Simulation summary

At the RPBE level, a Si dangling bond (backed by one Ge, one O and one Si) near the interface of HfO2/SiO2 on Si0.75Ge0.25(001) strained to Si (0.6 Å into the Si0.75Ge0.25 from interface 1, the upper (001) face of Si0.75Ge0.25 against SiO2, total charge 0, reaction: Si• + H2 → Si-H + H) (remark: one path at one site in one model; the same calculation in HSE06 missed its lab check) shows a reaction energy from separated reactants to separated products of 1.28 eV. At the PBEsol at r2SCAN's lattice level, the complex formed by a Ti-for-Hf substitution and a H interstitial in monoclinic HfO2 (P2_1/c, #14) (charge 0, C1 symmetry, local vibrational mode: the 3rd highest of 3, a bend or wag of H across its bond to O) (remark: may lie within the host's longitudinal optical band) shows a harmonic wavenumber of 887 cm-1. At the PBEsol level, wz-BeO with a cation-site Zn concentration of 25% (cell relaxed to zero stress, single Be36Zn12O48 SQS, lowest-energy polarization inversion path found with no imposed uniformity, 48 f.u.) (remark: not checked against measurements) shows a switching barrier of 53.9 meV per formula unit. At the HSE06 level, the complex formed by a B substitutional and a vacancy in diamond-cubic Ge (Fd-3m, #227) (total magnetization (μB): 0 for q = -1, 1 for q = -2) (remark: the spin is unsure; the pair isn't bound at some charges; depends on the cell's size; such barriers missed their lab check, and real ones can be far lower) shows a Marcus capture barrier (electron capture at charge -1) of 0.30 eV. At the rev-vdW-DF2 level, the band of the bend of OH bonded to Si (mixed with the motion of the slab's own bonds; Si-O stretch of OH bonded to Si; the 2nd highest in wavenumber of 3 such; one mode per cell) at the reacting site before the step O-H* + SiMe2(NMe2)2 → O-SiMe(NMe2)2* + CH4 on amorphous SiO2 with a surface OH density of 4.1 nm⁻² (1.5 nm² supercell) (remark: such values missed their lab check in r2SCAN+rVV10; one small patch, and a learned potential made the glass; less sure, as it couples to atoms that were held) shows a harmonic wavenumber of 851 cm-1. At the r2SCAN level, a S interstitial in TiSi2 (Cmcm, #63) (alternative low-energy site, S coordinated by 2 Si and 3 Ti, 1.13 Å from the nearest ideal Si position, with host Si displaced off-lattice) shows a shortest S-Si distance of 2.08 Å and a shortest S-Ti distance of 2.26 Å. According to r2SCAN on HSE06 geometries, a Sb-for-Hf substitution in ordered Hf0.5Zr0.5O2 (Pc, #7) (polar orthorhombic phase, Hf and Zr in alternate (001) planes, charge 0, spin 1/2, about C1 symmetry, nucleus: Hf with 7 O at 2.06 to 2.26 Å, 3.69 Å from the atom with the most spin) (remark: this charge is never the stable one) has a net spin on the atom (in its Voronoi cell) of 0.005 electrons. At the RPBE ΔSCF on r2SCAN+rVV10 geometries level, an N atom (bonded to 2 C and Hf; one of 2 alike) of intact adsorbed HfCp(NMe2)3 on Ru(0001) with a quarter monolayer of atomic oxygen adsorbed at hcp hollows in a (2×2) arrangement (surface coverage 0.99 nm⁻²) (remark: not checked against measurements; the hole is probably overscreened in this small cell) shows a core-level N 1s binding-energy shift (relative to N bonded to 2 C and Hf in gaseous HfCp(NMe2)3, a mean over 3 such atoms, after adding the adsorbate-free surface's work function) of -0.06 eV. At the r2SCAN level, a Zn atom (bonded to 5 O; 3.20 Å from the defect) at interstitial H (charge -1; as H on metal; nearest metals Zn at 1.6 Å, Zn at 1.8 Å, Zn at 3.0 Å, Zn at 3.0 Å and Zn at 3.2 Å) in amorphous Ga-Zn-O with Ga:Zn = 1:5 (remark: such values missed their lab check; a learned potential made the glass; usually not the lowest form at this charge) shows a quadrupole coupling C_Q of ⁶⁷Zn of -10.0 MHz and a field-gradient asymmetry η of 0.61. According to r2SCAN+rVV10, the ligand transfer F* + SiHCl(CH3)2 → Cl* + SiHF(CH3)2, which hands Cl to a top Cd atom (originally bonded to 7 F) on CdF2 (111) (surface unit cell of 1.50 nm²) (remark: this method missed its lab check on barriers; a more strongly bound state lies off this path) has an overall barrier (largest rise from any state to a later one, desorption included) of 0.47 eV. At the r2SCAN level, an O atom (bonded to 4 In; 2.70 Å from the defect) at an O vacancy (charge 0; the missing O was bonded to 4 In; nearest metals In at 1.9 Å, In at 1.9 Å, In at 2.3 Å, In at 2.4 Å and In at 3.8 Å) in amorphous In-Zn-O with In:Zn = 5:1 (remark: not checked against measurements; a learned potential made the glass; it may ionize in a larger cell; with the core hole its sign may differ) shows an initial-state O 1s binding-energy shift (relative to its element's mean in the defect-free film) of 0.10 eV and an initial-state O 1s binding-energy shift (relative to the same atom without the defect) of 0.12 eV. According to LAK on r2SCAN geometries, a Ga atom (bonded to 4 O; to 5 O without the defect; 3.47 Å from the defect) at interstitial H (charge -1; as a hydroxyl; nearest metals Ga at 2.4 Å, Ga at 2.6 Å, Zn at 2.7 Å, Ga at 2.8 Å and In at 3.0 Å) in amorphous InGaZnO_x (In/Ga/Zn molar ratio 1/4/1) (remark: such values missed their lab check; a learned potential made the glass; it may ionize in a larger cell; metals trap two of the electrons, and in HSE06 such forms are almost never as stable as charge +1) has a quadrupole coupling C_Q of ⁷¹Ga of 22.5 MHz. According to PBEsol on r2SCAN geometries, a Mg interstitial in ZrC (Fm-3m, #225) (remark: not checked against measurements) has a solution energy (against bulk Mg) of 7.01 eV. According to HSE06, W on Si's site near the interface of SiO2 on Si(001) (model 3) (1.4 Å from interface 2 in a-SiO2, coordinated by 4 O) (remark: one site in one model; this method missed its lab check) has an isotropic W-183 hyperfine coupling of the atom with the most spin (charge state +1) of 111.9 MHz. At the r2SCAN+rVV10//rev-vdW-DF2 level, atomic Si adsorbed on Si-terminated Mo3Si(110) precovered with 8.9 Si per nm² (1.35 nm² surface supercell) (remark: the same calculation in rev-vdW-DF2 missed its lab check on clean surfaces) shows a formation energy (against SiH4(g) and H2(g)) of -0.26 eV and a change in adsorption energy from the clean surface (positive if weaker) of 0.26 eV. At the r2SCAN+rVV10//rev-vdW-DF2 level, the reaction Pt(CH3)2(CO)2(g) → Pt(s) + 3/2 C(s) + CO2(g) + 3/2 CH4(g) (remark: this method missed its lab check, putting depositions too far uphill) shows an electronic reaction energy of -2.94 eV, a reaction free energy with each gas at 1 bar (200 °C) of -3.48 eV, a reaction free energy with each gas at 1 bar (300 °C) of -3.59 eV and a reaction free energy with each gas at 1 bar (400 °C) of -3.69 eV. At the ωB97M-V//r2SCAN+rVV10 level, the ligand transfer F* + AlCl(CH3)2 → CH3* + AlFCl(CH3), which hands CH3 to a top Sc atom (originally bonded to 5 F; already with 2 CH3 in place of as many F) on fivefold site on the (100) surface of ScF3 (surface unit cell of 1.62 nm²) (remark: r2SCAN+rVV10 missed its lab check on barriers; a lower path may exist) shows an activation barrier (from the adsorbed state) of 2.74 eV and a transition-state energy (relative to the separated reactants) of 0.28 eV. According to rev-vdW-DF2, Si3H8 adsorbed on Co/Si-terminated CoSi(100) precovered with 1.9 (Cp) per nm² (1.56 nm² cell) (remark: this method missed its lab check on clean surfaces; an adsorbate has partly split; an adsorbed state may be short-lived; it may split as it lands; the clean surface's cell may differ in width) has a change in adsorption energy from the clean surface (positive if weaker) of 0.35 eV. According to HSE06 on r2SCAN geometries, a Ga atom (bonded to 5 O at 1.83 to 2.12 Å) in amorphous In-Ga-O with In:Ga = 1:5 (quenched, defect-free, sample ID 3) (remark: such values missed their lab check; a learned potential made the glass) has a quadrupole coupling C_Q of ⁷¹Ga of -24.5 MHz. According to r2SCAN+rVV10, perovskite (BaTiO3)_8 containing 6 Ba-site Nd and 6 Ti-site Al (one quasi-random cell, stress-free, space group Ama2) (remark: not checked against measurements) has a mean bond length of Ti of 1.939 Å, a shortest bond of Ti of 1.925 Å, an effective coordination number of Ti of 6, a largest displacement of Ti from its ideal site of 0.03 Å and a largest displacement of O from its ideal site of 0.41 Å. At the harmonic transition-state theory on RPBE//rev-vdW-DF2 level, the reaction CH3OH* → CH3O* + H* on Si-terminated ZrSi2(021) (axes c < a < b) shows a log10 of the forward rate constant in s⁻¹ (200 °C) of 10.2, a log10 of the forward rate constant in s⁻¹ (300 °C) of 10.7, a log10 of the forward rate constant in s⁻¹ (400 °C) of 11.1, a log10 of the backward rate constant in s⁻¹ (300 °C, per site at unit coverages) of -1.1 and a log10 of the reaction probability per collision from the gas (300 °C) of -4.3. At the ωB97X-D3(BJ) level, the TaH4I···SiH3I product complex formed by gas-phase ligand exchange between TaH3I2 and SiH4 (calculated as a singlet) shows a Ta-I distance (bond that the reaction breaks) of 2.88 Å, a Ta-I Mayer bond order (bond that the reaction breaks) of 0.45, a Si-H distance (bond that the reaction breaks) of 1.83 Å, a Si-H Mayer bond order (bond that the reaction breaks) of 0.33, a Ta-H distance (bond that the reaction forms) of 1.80 Å and a Ta-H Mayer bond order (bond that the reaction forms) of 0.59. At the ωB97M-V/C-PCM//B3LYP-D4 level, acid-promoted Si-O bond cleavage of Si(CF3)(OH)2-OSiH3 by H3O⁺ in aqueous solution, a cluster model for low-k dielectrics and silane monolayers (with 3 extra explicit water molecules and 1 M etchant, via an associative route other than the lowest route identified) (remark: this method missed its lab check; probably too high, as the hydronium must stay beside the bond) shows a Gibbs energy barrier at 25 °C (largest rise from the reactants or any minimum reached first) of 88.6 kJ/mol. At the PBEsol level, Ir-site Rh impurity at the edge dislocation (b = 1/2⟨110⟩) in Ir (Fm-3m, #225) (Burgers vector b = 1/2⟨110⟩, ξ = ⟨112⟩, glide on (111), linear defect density of 1 per 9.4 Å) shows a distance from Rh to its nearest atom (in the bulk) of 2.71 Å and a Löwdin charge of Rh (in the bulk) of 0.14 e. According to DD-PBE0 on HSE06 geometries, a Ca-for-Sn substitution in rutile SnO2 (P4_2/mnm, #136) (charge 0, spin 1, about C2v symmetry, nucleus: Sn with 6 O at 2.06 to 2.07 Å, 3.63 Å from the atom with the most spin, mean of 2 alike) (remark: the isotropic part lacks core polarization) has an isotropic ¹¹⁹Sn hyperfine coupling a of 6.06 MHz and an axial ¹¹⁹Sn hyperfine coupling b (A∥ = a + 2b) of -0.25 MHz. According to PBEsol on r2SCAN geometries, Pd interstitial in a-InGaZnO4 (midgap Fermi level) (remark: not checked against measurements; a learned potential made the glass) has a most stable charge state of 2 e. According to RPBE, a threefold-coordinated Ge atom with one dangling bond and three O neighbours, near the interface between GeO2 and Ge(001) (3.7 Å into the amorphous GeO2 from interface 2, total charge 0, reaction: Ge-H + HCl → Ge-Cl + H2) (remark: one path at one site in one model; an end point may not be fully relaxed; the reactants have a lower arrangement; not checked against measurements) has a forward barrier of 2.43 eV and a reaction energy (final less initial state) of 0.77 eV. According to HSE06-D3(BJ)//r2SCAN+rVV10, the reaction Mn* + CH3CN(g) → Mn(CH3CN)* at a top Mn atom (originally bonded to 5 Cl) on MnCl2 (10-14) (surface unit cell of 1.58 nm²) (remark: not checked against measurements) has a reaction energy of the ligand's uptake of -0.83 eV. At the PBE0-D3(BJ)/SMD//B3LYP-D4 level, the oxidation of the Si–Ge bond in SiGe (modeled by the cluster SiH3-GeH3) by H2O2 combined with HCl in aqueous solution (+3 explicit H2O, [preassociated etchant] = 1 M, one-step oxidation) (remark: this method missed its lab check; the change with temperature is unreliable; ωB97M-V's barriers for Ge and SiGe are far above those from measured etch rates) shows a log10 of the Eyring rate per bond in s⁻¹ (80 °C, 1 mol/L of preassociated etchant) of -6.6. According to r2SCAN, AlOs (Pm-3m, #221) has a bulk density of states at the Fermi level of 0.623 states/(eV atom). According to BEEF-vdW + harmonic transition-state theory on rescaled rev-vdW-DF2 geometries and vibrations, outward O diffusion at NiSi(010) (Ni/Si termination) (in the b < a < c setting, the most weakly bound of 6 O adatoms per cell (10.4 nm⁻²), from its most stable site up to 2.15 Å beneath the surface to its most stable site on the surface, the others remaining adsorbed) (remark: not checked against measurements; a whole plane shifted sideways, so it may depend on the slab's size; metastable, as a structure with another adatom moved lies lower) has a log10 of the rate constant in s⁻¹ (200 °C) of 1.4, a log10 of the rate constant in s⁻¹ (300 °C) of 3.4 and a log10 of the rate constant in s⁻¹ (400 °C) of 4.9. At the ωB97M-V/C-PCM//B3LYP-D4 level, the Si(OH)2-O Si-O bond of the ring Si(OH)2O(SiH2O) (a strained SiO2 cluster model) cleaved by H3PO4 with H3O⁺ in water (with 3 extra water molecules treated explicitly, 1 mol L⁻¹ preassembled etchant, via an associative pathway) (remark: this method missed its lab check) shows a Gibbs energy barrier at 25 °C (largest rise from the reactants or any minimum reached first) of 34.5 kJ/mol and a log10 of the Eyring rate per bond in s⁻¹ (25 °C, 1 mol/L of preassociated etchant) of 6.7.